Calculated properties

formula, system, functional, remark, C_Q(⁷¹Ga) [MHz], quadrupole asymmetry parameter η
a-InGaZnO4 cooled at a rate of 270 × 10¹² K/s, "Ga atom (bonded to 5 O; 3.84 Å from the defect) at an O vacancy holding two H (charge 0; as two H on metals; the missing O was bonded to 2 Ga and 1 Zn; nearest metals Zn at 1.8 Å, Ga at 2.0 Å, Ga at 2.2 Å, In at 3.6 Å and Zn at 3.7 Å)", r2SCAN, such values missed their lab check; a learned potential made the glass; includes a lasting rearrangement of the glass, -26.3, 0.79